First-principles data

Task: estimate the r2SCAN result for La2SnO2 (lanthanum tin oxide) (space group I4/mmm).
Answer: width of hyperbolic range 1.64 eV and mean interband ε2 from 800 to 2500 nm 1.0

Task: estimate the r2SCAN result for K3SiH7 (space group C2/m).
Answer: electrons per atom (filled shells, K 3p) 6.0, band centre from the valence band top (filled shells, K 3p) -13.90 eV, electrons per atom (filled shells, Si 3p) 2.7, band centre from the valence band top (filled shells, Si 3p) -4.09 eV, electrons per atom (filled shells, H 1s) 1.3 and band centre from the valence band top (filled shells, H 1s) -2.39 eV

Q: What does r2SCAN give for Sr2Pd2Ga (space group Immm)?
A: The quadrupole coupling size (Pd) is 151 MHz, the highest NQR line (Pd) is 41.2 MHz, the field gradient Vzz (Ga) is 5.60 ×10²¹ V/m², the field gradient's asymmetry (Ga) is 0.50, the quadrupole coupling size (Ga) is 23.1 MHz and the highest NQR line (Ga) is 12.0 MHz.

Task: estimate the r2SCAN result for ordered Ga0.1875Al0.8125 (space group Amm2).
Answer: unscreened plasma energy of free electrons 10.52 eV, least unscreened plasma energy over polarisations 10.29 eV, lowest plasmon 15.35 eV, plasmonic quality −ε1/ε2 at 633 nm 1.9, sunlight absorbed by an opaque piece 9 % and daylight through a 10 nm film 7 %

Q: What does r2SCAN give for HfZr2InC (hafnium zirconium indium carbide) (space group P4/mmm)?
A: The shear modulus is 81.2 GPa, the Young's modulus is 205 GPa, the Poisson ratio is 0.26, the density is 8.63 g/cm³, the hydrostatic bulk modulus is 143 GPa and the universal anisotropy index is 0.17.

Task: estimate the r2SCAN result for LiPO2F2 (space group C2/c).
Answer: hole mass (at 11° from [101]) 13 m_e

Q: What does r²SCAN+U give for Ni2MnPtO8 (nickel manganese platinum oxide) (space group P2/m)?
A: The elastic constant (C44) is 105 GPa, the elastic constant (C55) is 141 GPa, the elastic constant (C66) is 81.1 GPa, the elastic constant (C15) is 50.2 GPa, the elastic constant (C25) is -14.0 GPa and the elastic constant (C35) is 69.5 GPa.

Task: estimate the r2SCAN result for Ag2CuSn (space group F-43m).
Answer: interband ε2 (3 eV) 14 and interband ε2 (5 eV) 4.6

Task: estimate the r2SCAN result for Sr2Ga3Si (strontium gallium silicide) (space group P-6m2).
Answer: absorption of a small sphere in water (400 to 700 nm) 11 μm²/μm³ and absorption of a small sphere in water (700 to 1350 nm) 9.2 μm²/μm³

Task: estimate the r²SCAN + SOC result for ScInO2Cl2 (space group Pmm2).
Answer: valence spin splitting 0.00 meV and conduction spin splitting 0.00 meV

Q: What does r²SCAN + SOC give for SrBiGaS4 (strontium bismuth gallium sulfide) (space group P21/m)?
A: The valence spin splitting is 0.00 meV, the valence spin splitting coefficient α is 0.00 eV Å, the conduction spin splitting is 0.00 meV and the conduction spin splitting coefficient α is 0.00 eV Å.

Q: What does r2SCAN give for Zn3MnSe4 (zinc manganese selenide) (space group P-43m)?
A: The energy of formation is -0.86 eV per atom.

Q: What does r2SCAN give for Sc2RhAl8 intermetallic (space group P4/mmm)?
A: The permittivity at 633 nm (ε1) is 4.6 and the permittivity at 633 nm (ε2) is 26.

Q: What does r2SCAN give for Ce2Tc3Cu (space group C2/m)?
A: The energy of formation is -0.13 eV per atom.

Task: estimate the r2SCAN result for La2Ni2Ga intermetallic (space group C2/c).
Answer: colour CIELAB (L*) 79, colour CIELAB (a*) 0.00, colour CIELAB (b*) -1 and colour CIELAB (C*) 1

Q: What does r2SCAN give for ScMg2Pt intermetallic (space group F-43m)?
A: The states at the Fermi level per eV per atom of its element (Sc 3d) is 1.58 and the states at the Fermi level per eV per atom of its element (Pt 5d) is 0.15.